[PBE] Pb2TiTaO6 (space group P4/mmm): density of states within about 0.2 eV of the Fermi energy = 0.306 states/eV per atom
[GFN1-xTB (tight binding)] InGa2As3 (space group Imm2), +1% (010) biaxial strain, out-of-plane dimension fixed: E_strain = 2.076 meV atom⁻¹, average in-plane stress (tensile positive) = 1.334 GPa
[GW (G₀W₀@PBE)] Al3BP4 (space group P-43m): calculated electronic band gap = 1.72 eV
[mBJ] InGaAl2O6 (space group R32), R32-ordered, unlike-pair fraction 100% (remark: doubtful): hole conductivity effective mass (directional harmonic mean) = 2.748 mₑ